Simulation summary

r2SCAN meta-GGA run on half-Heusler IrTiAs [F-43m, No. 216] finished: atomic volume = 17 Å³ per atom
DD-r2SCANH run on KRbTeF6 [P3, No. 143] finished: calculated largest gap near EF = 8.650 eV, calculated E_LUMO − E_HOMO = 8.650 eV
DFT (PBEsol) run on Sc5SiTe4 [I4/m, No. 87] (remark: without LO-TO splitting) finished: top zone-centre optical mode = 367 cm-1
DFT (PBEsol) run on ZnLaCa(110) surface [I4mm, No. 107], 7.6 Å film finished: workfunction = 2.9 eV
HSE06 hybrid DFT run on Au3Sn2Sb [C2/c], (010) surface, 8.5 Å film finished: calculated energy gap = 0.0 eV
SevenNet-l3i5 (machine-learned potential) run on InGaP2 [P-4m2], neutral P-on-In antisite (site 1 of 2), 32-atom cell, from the pure elements (remark: doubtful: the cell, or its vacuum, may be too small for this result) finished: formation enthalpy = 1.4 eV
r2SCAN+rVV10 run on Pt2SnHfSe8 [P2/m, No. 10], Fe atom occupying a Pt lattice site (site 2 of 2), 1 in 4 finished: energy of substitution = 0.6 eV
HSE06 hybrid DFT run on Fr2CuF6 [Fm-3m], Zn substituting for Cu, 1 in 4 finished: net spin magnetization integrated over the cell = 1 μB, highest spin moment of any atom = 0.518 μB
r2SCAN meta-GGA run on InPtRhSc, (100)-oriented slab, about 11 Å thick, with Sn for the outermost In finished: workfunction = 4.0 eV
r2SCAN meta-GGA run on Zn2Hg2SeTe3 [R3m, No. 160], As atom occupying a Se lattice site, 1 in 4 finished: lattice parameter a = 4.367 Å, c-axis length = 43.85 Å, avg. dopant–NN distance (4 neighbors) = 2.443 Å, lattice volume change on a per-atom basis = -0.796 %
r2SCAN meta-GGA run on Cu5IrZr6 [Cmmm, No. 65] finished: density of states N(E) averaged over approximately EF ± 0.4 eV = 0.873 states/eV per atom
r2SCAN meta-GGA run on Ti6CBi2 [I4/mmm, No. 139] (remark: doubtful: the average over energy may be far from the value at the Fermi level itself, and can even change the other way) finished: density of states N(E) averaged over approximately EF ± 0.2 eV = 0.944 states/eV per atom
HISS run on Pt2Co2Pd4Fe [C2/m, No. 12] (remark: doubtful: it includes the strain energy of another functional's geometry) finished: ΔH_mix relative to FePd4Pt4 (C2/m) and FePd4Co4 (C2/m) = -117.0 meV atom⁻¹
HSE06 hybrid DFT run on SnAg2Au [I-4m2, No. 119] finished: density of states N(E) averaged over approximately EF ± 0.2 eV = 0.185 states/eV per atom, mean carrier speed at the Fermi energy = 12.23 10⁵ m/s
HSE06 hybrid DFT run on V3B2 [P4/mbm, No. 127], F atom occupying a B lattice site, 1 in 12 finished: energy of substitution = 1.6 eV
vdW-DF-cx run on AlRu2W(110) surface [Fm-3m, No. 225], 8.6 Å film finished: density of states N(E) averaged over approximately EF ± 0.2 eV = 0.680 states/eV per atom